DFT results

Q: What does r2SCAN give for Mg4PdSr (Pmma)?
A: The field gradient Vzz (Sr) is 2.79 ×10²¹ V/m², the field gradient's asymmetry (Sr) is 0.61, the quadrupole coupling size (Sr) is 20.6 MHz, the highest NQR line (Sr) is 3.33 MHz, the field gradient Vzz (Pd) is -3.17 ×10²¹ V/m² and the field gradient's asymmetry (Pd) is 0.74.

Q: What does r2SCAN give for AgAl2Pd2Sc (P-3m1)?
A: The field gradient Vzz (Sc) is -2.18 ×10²¹ V/m², the field gradient's asymmetry (Sc) is 0.00, the quadrupole coupling size (Sc) is 11.6 MHz, the highest NQR line (Sc) is 2.48 MHz, the field gradient Vzz (Pd) is 5.16 ×10²¹ V/m² and the field gradient's asymmetry (Pd) is 0.00.